DFT results

## intermetallic MgAuGa (Pnma, no. 62)
r2SCAN results
calculated band gap E_g: 0.0 eV

## Ba6NPtSb2 (P21/c, no. 14)
HSE06 results
calculated band gap E_g: 0.0 eV

## INZn2 (Pnma, no. 62)
GW (G0W0 from r2SCAN) results
calculated band gap E_g: 3.3 eV

## thallium oxide (Tl3O4) (Fd-3m, no. 227)
r2SCAN results
calculated band gap E_g: 0.0 eV

## lanthanum zinc gallium germanide (La2Zn4GaGe3) (P-4m2, no. 115)
r2SCAN results
calculated band gap E_g: 0.0 eV

## thallium mercury iridium fluoride (TlHgIrF6) (P-31c, no. 163)
HSE06 results
calculated band gap E_g: 2.3 eV

## ScAgSi (P21/m)
r2SCAN results
calculated band gap E_g: 0.0 eV

## Pb2AuNpO8 (C2/m)
HSE06 results
calculated band gap E_g: 0.0 eV

## rubidium cerium selenide (Rb2CeSe3) (C2/m, no. 12)
r2SCAN+rVV10 results
calculated band gap E_g: 1.2 eV

## thallium strontium scandium chloride (TlSrScCl6) (P-31c, no. 163)
HSE06 results
calculated band gap E_g: 4.5 eV

## K2NaVOF5 (I4mm)
HSE06 results
calculated band gap E_g: 4.2 eV

## F8H2K2Pd (P21/c, no. 14)
HSE06 results
calculated band gap E_g: 4.2 eV

## FrEuCl3 (P4/mbm)
HSE06 results
calculated band gap E_g: 2.9 eV

## sodium scandium neptunium nitride (Na4ScNp3N8) (C2/m, no. 12)
HSE06 results
calculated band gap E_g: 1.0 eV

## RbKZnH4 (Cmcm)
HSE06 results
calculated band gap E_g: 4.3 eV

## AgAlP2S6 (Fdd2, no. 43)
r2SCAN results
calculated band gap E_g: 2.5 eV

## B4Co4N3Y3 (I4/mmm, no. 139)
r2SCAN results
calculated band gap E_g: 0.0 eV

## calcium yttrium gold telluride (CaYAuTe3) (Pnma, no. 62)
HSE06 results
calculated band gap E_g: 1.2 eV

## BaFeAsO (P4/nmm)
r2SCAN results
calculated band gap E_g: 0.0 eV

## ordered CoAs0.5P0.5 (P21/m, no. 11)
HSE06 results
calculated band gap E_g: 0.0 eV

## ordered CoSe1.5S0.5 (C2/m, no. 12)
HSE06 results
calculated band gap E_g: 0.0 eV

## Li3MnO6Sb (C2, no. 5)
r2SCAN+U results
calculated band gap E_g: 3.0 eV

## AgBa2O6Sb (I4/m, no. 87)
HSE06 results
calculated band gap E_g: 1.9 eV

## cesium rhodium sulfide (CsRh3S5) (C2/m, no. 12)
HSE06 results
calculated band gap E_g: 1.1 eV

## Na4P2Se6 (Cmce)
HSE06 results
calculated band gap E_g: 2.9 eV

## strontium rhodium iridium germanide (SrRhIrGe2) (I-4m2, no. 119)
HSE06 results
calculated band gap E_g: 0.0 eV

## Ba3Fe2RuO9 (P63mc)
HSE06 results
calculated band gap E_g: 0.0 eV

## CsHIKO (P21/m, no. 11)
r2SCAN+rVV10 results
calculated band gap E_g: 4.0 eV

## BaMgS2 (Pmmn)
HSE06 results
calculated band gap E_g: 3.2 eV

## RbK(O2)2 (C2/m)
HSE06 results
calculated band gap E_g: 1.9 eV

## Zn2Mn3O8 (Pmn21)
HSE06 results
calculated band gap E_g: 3.2 eV

## RaBe2N2 (I4/mcm)
HSE06 results
calculated band gap E_g: 1.8 eV